Simulation summary

ScZr (space group Pmma) by PET-OMAD, Reuss's bound at 300 K (on a structure that the potential relaxed and DFT didn't) → Reuss bulk modulus at 300 K from a machine-learning interatomic potential 67 GPa
TiTaW2 (space group Fm-3m) by PET-OMAD, Reuss's bound at 300 K (on a structure that the potential relaxed and DFT didn't) → Reuss bulk modulus at 300 K from a machine-learning interatomic potential 202 GPa
Ca4ScRh6P6 (space group Im-3m) by a learned potential, Reuss's bound at 300 K, on a structure that the potential relaxed and DFT didn't → Reuss bulk modulus at 300 K from a machine-learning interatomic potential 128.9 GPa
Zr3RhTe3 (space group P63/m, #176) by a learned potential, Reuss's bound at 300 K, on a structure that the potential relaxed and DFT didn't → Reuss bulk modulus at 300 K from a machine-learning interatomic potential 45.9 GPa
CoCuSm2O6 (space group R-3, #148) by a learned potential, Reuss's bound at 300 K, on a structure that the potential relaxed and DFT didn't → Reuss bulk modulus at 300 K from a machine-learning interatomic potential 160 GPa
Zn3Cd8Hg6La2 (space group R-3m, #166) by a learned potential, Reuss's bound at 300 K, on a structure that the potential relaxed and DFT didn't → Reuss bulk modulus at 300 K from a machine-learning interatomic potential 66.4 GPa
TcMgB4 (space group Pbam, #55) by a learned potential, Reuss's bound at 300 K, on a structure that the potential relaxed and DFT didn't → Reuss bulk modulus at 300 K from a machine-learning interatomic potential 204.3 GPa
PaNi2 (space group Fd-3m) by PET-OMat, Reuss's bound at 300 K, on a structure that the potential relaxed and DFT didn't → Reuss bulk modulus at 300 K from a machine-learning interatomic potential 144.4 GPa
YAl (space group Pm-3m) by PET-OMAD, Reuss's bound at 300 K, on a structure that the potential relaxed and DFT didn't → Reuss bulk modulus at 300 K from a machine-learning interatomic potential 58 GPa
BiPbPd3Dy2 (space group R3m, #160) by a learned potential, Reuss's bound at 300 K, on a structure that the potential relaxed and DFT didn't → Reuss bulk modulus at 300 K from a machine-learning interatomic potential 91.8 GPa
PbTl4RhPr (space group P4/mmm, #123) by a learned potential, Reuss's bound at 300 K, on a structure that the potential relaxed and DFT didn't → Reuss bulk modulus at 300 K from a machine-learning interatomic potential 65.5 GPa
CuLiK2F6 (space group Fm-3m, #225) by a learned potential, Reuss's bound at 300 K, on a structure that the potential relaxed and DFT didn't → Reuss bulk modulus at 300 K from a machine-learning interatomic potential 50.1 GPa